Calculated properties

Compound	Case	Theory	Remark	Result
isolated neutral K–Re atom pair	lowest state identified, atoms colliding head-on, vs. initial relative kinetic energy	scalar-relativistic MP2	not checked against measurements; lacks spin-orbit coupling, which matters here; less sure, as one determinant describes the pair poorly	distance of closest approach at 1 eV 2.622 Å
amorphous Ta2O5 with 4.7 OH per nm²	reaction Ru(chd)(CO)3 → Ru(chd)(CO)2* + CO (Ru(chd)(CO)3 = tricarbonyl(1,3-cyclohexadiene)ruthenium), 1.27 nm² cell, gas at 10 Pa	transition-state theory on optB88-vdW//r²SCAN+rVV10	r2SCAN+rVV10 missed its lab check on sticking probabilities; a lower path may exist; one patch of a glass that a learned potential made; the slab has a lower form	log10 of net reaction events per site per second at 150 °C, disregarding competing reactions -5.8; log10 of net reaction events per site per second at 250 °C, disregarding competing reactions -4.8; log10 of net reaction events per site per second at 350 °C, disregarding competing reactions -4.2; log10 of net reaction events per site per second at 450 °C, disregarding competing reactions -3.8
La_i in amorphous AlN	+3 charge state, Fermi level at the middle of the gap, averaged over supercells using the most stable site in each	r²SCAN+rVV10 on r²SCAN geometries	not checked against measurements; a learned potential made the glass; the glass settled further in some cells	dissolution energy relative to bulk La 0.02 eV; solution energy relative to a free La atom -4.19 eV
the aqueous cleavage of the Ge-Si bond of Ge(OSiH3)2(SiH3)-SiH3 (a cluster model of SiGe under its native oxide) by HF2⁻	3 further explicit waters, etchant at 1 mol/L, associative path	ωB97M-V/C-PCM//B3LYP-D4	this method missed its lab check; rough, as its top isn't a saddle; ωB97M-V's barriers for Ge and SiGe are far above those from measured etch rates	maximum Gibbs energy rise from the reactants or any minimum to a later transition state at 25 °C 148.1 kJ mol⁻¹; base-10 logarithm of the per-bond Eyring rate in s⁻¹ at 25 °C and an etchant concentration of 1 mol L⁻¹ -13.1
short-circuited metal-insulator-metal stack (metal: Pt(111), insulator: wurtzite Al₀.₆₇Sc₀.₃₃N(0001))	12 cation planes thick, ordered alloy with zigzag chains of the rarer cation, fcc Pt strained to fit the film, abrupt single-domain model, at the interface that the polarization points away from	r²SCAN+rVV10	not checked against measurements	areal density of contacts between nitrogen in the film and platinum in the electrode 10.9 per nm²; minimum d(N–Pt) across the interface (film N, electrode Pt) 2.09 Å; average N(film)–Pt(electrode) bond length 2.12 Å; areal density of contacts between scandium in the film and platinum in the electrode 14.5 per nm²; minimum d(Sc–Pt) across the interface (film Sc, electrode Pt) 2.66 Å; average Sc(film)–Pt(electrode) bond length 3.32 Å
bare (0001)-oriented ruthenium surface	surface Ru atom (bonded to 9 Ru, and to I and Hf of the adsorbate; 0.1 Å above the adsorbate-free surface's top heavy atom; one of 2 alike) beside intact adsorbed HfI4, surface concentration Γ = 0.99 nm⁻²	PBEsol ΔSCF on r²SCAN+rVV10 geometries	its lab check passed, but had no case like this; partly dissociated, with a bond stretched by over 18%	Ru 3d5/2 binding energy (referenced to the Fermi level, calibrated to one measured line) 279.66 eV; EB(Ru 3d5/2) − EB(substrate Ru 3d5/2) -0.33 eV
α-cristobalite SiO2(101) with 4.9 single silanols per nm²	band of the Hf-O stretch of OH bonded to Hf (mixed with the motion of the slab's own bonds; the highest in wavenumber of 3 such; one mode per cell) at the reacting site before the step Hf-O-H* + HfCl4 → Hf-O-HfCl3* + HCl (earlier: HfCl4 binds at O-H and loses Cl as HCl, then H2O replaces the grafted group's Cl with OH, releasing HCl (three times)), 1.6 nm² cell	PBEsol	such values missed their lab check in r2SCAN+rVV10; less sure, as it couples to atoms that were held	harmonic frequency 699 cm^-1
bromellite (beryllium monoxide)	Hᵢ center, q = -1, defect density 1×10²⁰ cm⁻³, without phonon-carrier scattering, orientational average	r²SCAN + T-matrix and Boltzmann transport	this method missed its lab check on dopants that give free carriers; the defect's scattering is probably a little low	reduction in lattice thermal conductivity at 300 K 46 %; extra thermal resistivity at T = 300 K 2.4 m K/kW
m-hafnium(IV) oxide	V_O–Zr_Hf center, 3-fold Hf-coordinated O site, mean distance 2.08 Å, total magnetic moment 0 μB for q = +2 and 1 μB for q = +1	DD-r²SCAN	such values missed their lab check	Franck–Condon relaxation energy in charge state +2 after a vertical transition from charge state +1 1.25 eV; S (q = +2, from the q = +1 geometry) 38; effective vibrational quantum ħΩ at charge +2 along the generalized coordinate Q between charge states +2 and +1 28 meV; Franck–Condon relaxation energy in charge state +1 after a vertical transition from charge state +2 1.24 eV; S (q = +1, from the q = +2 geometry) 37; effective vibrational quantum ħΩ at charge +1 along the generalized coordinate Q between charge states +2 and +1 29 meV
B/P co-doped amorphous silica (3 B and 2 P per 14 Si, Si₂₈B₆P₄O₇₅ supercell)	reaction Si-O + H2O → Si-OH + H-O of one molecule with one Si-O bond, single site chosen for low TS energy, bond length: 1.66 Å, attacked Si coordination: 4 O, leaving O coordination: 1 P + 1 Si, bond angle at that O: 123°	r²SCAN+rVV10	this method missed its lab check on reaction energies; the glass is a bond-switching model; other bonds change too; the molecule splits at another bond first	Gibbs energy of reaction ΔrG (25 °C, all partial pressures 1 bar) 0.12 eV; Gibbs energy of reaction ΔrG (400 °C, all partial pressures 1 bar) 0.76 eV; Gibbs energy of reaction ΔrG (900 °C, all partial pressures 1 bar) 1.59 eV
gas-phase dissociative electron attachment e⁻ + SeH(NHMe) → SeH + NHMe⁻	-	B2GP-PLYP-D3(BJ)//ωB97X-D3(BJ)	not checked against measurements	0 K thermochemical limit for the reaction 1.79 eV
cleavage of the Si–N bond in the silicon nitride model cluster Si(NHSiH₃)₂F-NHSiH₃ by aqueous HF₂⁻ in the presence of NH₄⁺	explicit solvation by 3 extra waters, 1 molar etchant in preassociated form, associative channel	LC-ωPBE-D3(BJ)/SMD//B3LYP-D4	this method missed its lab check; ωB97M-V's Si-N barriers are far below those from measured etch rates	maximum Gibbs energy rise from the reactants or any minimum to a later transition state at 25 °C 52.6 kJ mol⁻¹; per-bond log10 TST rate (rate in s⁻¹) for 1 M preassociated etchant at T = 25 °C 3.6